Calculated properties

rev-vdW-DF2//r2SCAN+rVV10 gives the reaction AlBr2* + F* → Al vacancy + AlFBr2(g) at a top Al atom (originally bonded to 3 F and 3 O) on fluorine-passivated α-Al2O3(0001) with 10.2 fluorine atoms per nm² (restructured surface, 1.37 nm² supercell) (remark: not checked against measurements; the starting site has a lower form; the surface has many rebuilt forms, and lower ones may exist) a desorption energy of the etch product of 3.93 eV.
RPBE//r2SCAN+rVV10 predicts that the reaction Al* + 3 F* → Al vacancy + AlF3(g) at a top Al atom (originally bonded to 6 F) on 6-coordinate surface site on α-AlF3(01-12) (surface area of 1.92 nm² per cell) (remark: not checked against measurements) has a desorption energy of the etch product of 3.32 eV.
r2SCAN+rVV10 gives the reaction Hf(PEt3)* + 4 Cl* → Hf vacancy + HfCl4(PEt3)(g) at a top Hf atom (originally bonded to 4 O and 3 Cl) on chlorinated m-HfO2(-111) with 9.2 Cl/nm² (surface area of 1.31 nm² per cell) (remark: not checked against measurements; a state may be metastable; includes the strain of a crowded layer; may include a rearrangement of the surface) a desorption energy of the etch product of 1.89 eV.
r2SCAN+rVV10 predicts that the reaction GaCl2* + F* → Ga vacancy + GaFCl2(g) at a top Ga atom (originally bonded to 6 F) on GaF3 (01-12) facet at its site of sixfold coordination (surface area of 2.01 nm² per cell) (remark: not checked against measurements; a state may be metastable) has a desorption energy of the etch product of 3.91 eV.
r2SCAN+rVV10 gives the reaction Ga(CH3)* + 2 F* → Ga vacancy + GaF2(CH3)(g) at a top Ga atom (originally bonded to 3 F and 2 O) on fluorinated β-Ga2O3 (010) surface with an F coverage of 11.6 nm⁻² (surface area of 1.37 nm² per cell) (remark: not checked against measurements; the surface is metastable, as it has a lower form) a desorption energy of the etch product of 4.47 eV.
ωB97M-V//r2SCAN+rVV10 gives the reaction Zr(py)* + 4 F* → ZrF4(py)(g) (py = pyridine) at the added Zr atom (originally bonded to 6 F) on (100) surface of β-ZrF4 with one ZrF4 unit added (surface area of 1.54 nm² per cell) (remark: not checked against measurements) a desorption energy of the etch product of 2.63 eV.
r2SCAN+rVV10 gives the reaction Hf(CO)2* + 4 F* → Hf vacancy + HfF4(CO)2(g) at a top Hf atom (originally bonded to 6 F) on amorphous HfF4 (surface area of 1.39 nm² per cell) (remark: not checked against measurements; a state may be metastable; one site of one small amorphous model) a desorption energy of the etch product of 3.04 eV.
ωB97M-V//r2SCAN+rVV10 predicts that the reaction InCl3(DME)* + 3 H* (on O) → In vacancy holding 3 H + InCl3(DME)(g) (DME = 1,2-dimethoxyethane) at a top In atom (originally bonded to 5 O) on clean In2O3(111) slab with the bixbyite structure (surface area of 1.78 nm² per cell) (remark: not checked against measurements; a state may be metastable; the last uptake includes an O atom's return to its site) has a desorption energy of the etch product of 3.15 eV.
HSE06-D3(BJ)//r2SCAN+rVV10 gives the reaction Zn(N2H4)* + 2 F* → Zn vacancy + ZnF2(N2H4)(g) at a top Zn atom (originally bonded to 4 F and 1 O) on fluorinated wurtzite ZnO(10-10), with 11.9 F per nm² (1.34 nm² cell) (remark: not checked against measurements; the surface is metastable, as it has a lower form) a desorption energy of the etch product of 2.86 eV.
r2SCAN+rVV10 predicts that the reaction Zn(acac)* + Cl* → Zn vacancy + ZnCl(acac)(g) at a top Zn atom (originally bonded to 4 Cl) on δ-ZnCl2 (100) slab (surface area of 1.82 nm² per cell) (remark: not checked against measurements) has a desorption energy of the etch product of 2.29 eV.
RPBE//r2SCAN+rVV10 predicts that the reaction Zr(hfac)2* + 2 F* → Zr vacancy + ZrF2(hfac)2(g) at a top Zr atom (originally bonded to 6 F) on β-ZrF4(100) slab (surface area of 1.54 nm² per cell) (remark: not checked against measurements; crowded by its periodic images) has a desorption energy of the etch product of -1.09 eV.